Calculated properties

carbon diselenide (CSe₂) (space group #64) (under an applied pressure of 4.5 GPa) was studied in DFT-LDA (remark: without LO-TO splitting), where its highest phonon wavenumber at q = 0 (without LO–TO splitting) equals 1273 cm-1.
Rh1 Sc1 Te1 (space group #216) was studied in r2SCAN meta-GGA, where its computed minimum direct band gap equals 0.837 eV.